Simulation summary

Task: estimate the PBEsol result for the (10-11) face of Ni6VGe6 (space group P6/mmm) (7.5 Å film).
Answer: net magnetic moment μ 0.15 Bohr magnetons per atom

Q: What does r²SCAN+rVV10 give for a Hg dopant on a Ga site in GaTi2N MAX phase (1 in 8)?
A: The substitutional energy is 0.93 eV.

Task: estimate the r2SCAN result for Sn3P2Se6 (space group P-3).
Answer: lattice parameter a 7.291 Å, cell parameter along the c axis 6.590 Å, ρ 4.882 g cm⁻³, mean NN distance 2.466 Å and mean separation ⟨d⟩ between tin and its 6 closest neighbors 3.058 Å

Task: estimate the vdW-DF result for TiRb2Br6 (space group Fm-3m).
Answer: incompressibility 13 GPa